amorphous InGaZnO4, reaction Zn-O + NH3 → Zn-NH2 + H-O of one molecule with one Zn-O bond, at one 1.97 Å bond picked for a low transition state, with the attacked Zn bonded to 5 O, and the leaving O to 2 Zn, 1 Ga and 1 In at angles of 91°, 104° and 148° to the bond, in the product
functional: r²SCAN+rVV10
remark: a learned potential made the glass; other bonds change too; the attacked bond doesn't fully break
interatomic distance from the attacked Zn center to the leaving-group O: 2.14 angstrom
interatomic distance from the attacked Zn center to the N of the reacting molecule: 1.99 angstrom
r(N_mol···H_transferred): 3.54 angstrom
O(leaving)–H(transferred) distance: 1.01 angstrom